{"formula": "Zn_4 cluster adsorbed on the α-cristobalite SiO2(101) surface at a coverage of 4.9 single silanols/nm²", "case": "most stable structure that is 3D or stands on the surface", "xc": "r2SCAN+rVV10", "r_min(Zn-Zn) within the cluster [angstrom]": 2.49, "nearest-neighbour distance to surface O [angstrom]": 2.26, "net atomic charge summed over the cluster, Bader method [e]": 0.10, "net spin magnetization of the cluster by Hirshfeld partitioning [μB]": 0.0, "adhesion energy of the cluster to the support, without cluster relaxation energy (positive = attractive) [eV]": 0.56}
{"formula": "a 3-atom Zn cluster on Ru(0001), with a quarter layer of O in hcp hollows (2×2)", "case": "lowest flat-lying form", "xc": "r2SCAN+rVV10", "remark": "the slab's magnetism may be an artefact", "r_min(Zn-Zn) within the cluster [angstrom]": 2.53, "nearest-neighbour distance to surface Ru [angstrom]": 2.51, "net atomic charge summed over the cluster, Bader method [e]": 0.79, "net spin magnetization of the cluster by Hirshfeld partitioning [μB]": 0.0, "adhesion energy of the cluster to the support, without cluster relaxation energy (positive = attractive) [eV]": 4.82}